Formula	Space group	System	Theory	Remark	Result
K$_{2}$GeTe$_{4}$	P2$_{1}$/c	-	r2SCAN+rVV10	-	net magnetic moment μ 0.0 Bohr magnetons per atom
KLa2CuSe4	Cmcm	-	r2SCAN+rVV10	-	ΔH$_{f}$ -1.8 eV atom⁻¹
MgAgBi	F$\bar{4}$3m	(311) slab	r2SCAN+rVV10	-	surface energy γ 0.8 J/m^2
RbCu$_{2}$S$_{3}$	Cmcm	-	r2SCAN meta-GGA	-	volume per atom 22 A^3/atom
Hf$_{2}$TiN$_{3}$	P6$_{3}$/mmc	-	r2SCAN meta-GGA	-	ρ 11.17 g/cm3; decomposition energy ΔE$_{d}$ (compound minus competing phases) 133 meV/atom; cohesive energy (E$_{coh}$) 7.09 eV atom⁻¹; electronic DOS g(E$_{F}$) 0.33 per eV per atom
Li$_{2}$Mo$_{3}$S$_{4}$	P1	-	r2SCAN+rVV10	-	ρ 4.88 g/cm3; decomposition energy ΔE$_{d}$ (compound minus competing phases) -19 meV/atom; cohesive energy (E$_{coh}$) 4.81 eV atom⁻¹
CuTa2S4	P3m1	-	r2SCAN+rVV10	-	rigidity modulus 40 GPa; Young's modulus of elasticity 101 GPa
YTaSi	P4/nmm	-	r2SCAN meta-GGA	-	ρ 7.96 g/cm3; decomposition energy ΔE$_{d}$ (compound minus competing phases) -12 meV/atom; cohesive energy (E$_{coh}$) 6.26 eV atom⁻¹; electronic DOS g(E$_{F}$) 0.33 per eV per atom
AgHg$_{2}$AlSe$_{4}$	I$\bar{4}$2m	(101) slab	r2SCAN+rVV10	perhaps lowered by a distortion	surface energy γ 0.3 J/m^2
Cd$_{2}$ZnSe$_{2}$S	Cmc2$_{1}$	-	r2SCAN meta-GGA	-	volume per atom 25 A^3/atom
Ra$_{4}$Nb$_{4}$O$_{11}$	P4/mmm	-	r2SCAN meta-GGA	-	volume per atom 15 A^3/atom
NaSbP$_{2}$S$_{6}$	P2$_{1}$	-	r2SCAN meta-GGA	-	net magnetic moment μ 0.0 Bohr magnetons per atom
CsAg$_{3}$Se$_{2}$	C2/m	-	r2SCAN meta-GGA	-	bulk modulus 32 GPa
calcium metasilicate	P2$_{1}$/c	-	diffusion Monte Carlo on cohesion (with LDA's fixed nodes, against r2SCAN)	-	ΔE$_{coh}$ (DMC − DFT) -0.03 eV atom⁻¹
LiIrSn$_{4}$	I4/mcm	-	r2SCAN meta-GGA	-	rigidity modulus 56 GPa; Young's modulus of elasticity 136 GPa
Ti$_{2}$NbSi	P4$_{2}$/n	(210) slab	r2SCAN meta-GGA	-	surface energy γ 2.3 J/m^2
La$_{5}$Ag$_{3}$	P4/mmm	-	r2SCAN meta-GGA	-	bulk modulus 38 GPa
SrZrNi$_{2}$As$_{2}$	P$\bar{3}$m1	-	r2SCAN+rVV10	-	rigidity modulus 54 GPa; Young's modulus of elasticity 139 GPa
Fe$_{8}$Ir	I4/mmm	-	r2SCAN meta-GGA	-	lowest zone-center optical phonon frequency 110 cm^-1; highest zone-centre vibrational wavenumber excluding the longitudinal-optical (LO) shift 333 cm^-1
rhodium silicide	Pnma	-	r2SCAN+rVV10	-	bulk modulus 218 GPa
IrGa$_{3}$	P4$_{2}$/mnm	-	r2SCAN meta-GGA	-	net magnetic moment μ 0.0 Bohr magnetons per atom
Sr$_{3}$Zr$_{2}$O$_{7}$	Ccce	-	DD-r2SCANH with spin-orbit coupling	-	DD-r²SCANH E$_{g}$(min. direct) − E$_{g}$(fundamental) 0.04 eV
monoclinic aluminum niobate	-	-	the RPA on the volume (on r2SCAN's orbitals)	-	volume in the random-phase approximation 11.80 A^3/atom
BaGdSb	I4/mmm	(001) surface	r2SCAN meta-GGA	-	surface energy γ 0.3 J/m^2
montroydite (HgO)	Pnma	-	r2SCAN meta-GGA	-	rigidity modulus 14 GPa; Young's modulus of elasticity 37 GPa
HfZn$_{2}$Sn	P4/mmm	-	r2SCAN meta-GGA	-	net magnetic moment μ 0.0 Bohr magnetons per atom
V5B6	Cmmm	-	r2SCAN, quasi-harmonic to first order	-	mean linear thermal expansion coefficient at 300 K from r2SCAN 5.3 ppm/°C; mean α$_{L}$ (r²SCAN, 300–1000 K) 7.1 ppm/°C; thermodynamic Gruneisen parameter γ$_{th}$ at T = 300 K from the r2SCAN meta-GGA 1.43; r2SCAN thermal pressure coefficient at 300 K 4.45 MPa/K
TiWP$_{2}$	Imm2	(013) slab	r2SCAN meta-GGA	-	surface energy γ 2.2 J/m^2
V7W	R-3m	-	r2SCAN meta-GGA	the magnetic order is undecided	net magnetic moment μ 0.0 Bohr magnetons per atom
BaMn2Fe4O11	Cc	-	r2SCAN+U	-	ρ 5.47 g/cm3; decomposition energy ΔE$_{d}$ (compound minus competing phases) -15 meV/atom
Li$_{4}$PdAl$_{3}$	P$\bar{4}$m2	-	r2SCAN meta-GGA	-	ρ 3.00 g/cm3; decomposition energy ΔE$_{d}$ (compound minus competing phases) 35 meV/atom; cohesive energy (E$_{coh}$) 3.03 eV atom⁻¹; electronic DOS g(E$_{F}$) 0.27 per eV per atom
magnesium tetraboride	Pnma	(100) slab	r2SCAN+rVV10	-	surface energy γ 2.1 J/m^2